Simulation summary

formula	method	remark	result
Hf5Si3 in contact with zinc oxide (10-10)	r2SCAN with HSE06 band edges	this method failed its lab check	electron barrier height -0.39 eV; hole barrier height 2.89 eV
interface between largely disordered Ag3Y and a-HfO2, with 7 O/nm² at the interface	r²SCAN	a learned potential made the glass; this method failed its lab check	effective work function of the metal on the dielectric 4.419 eV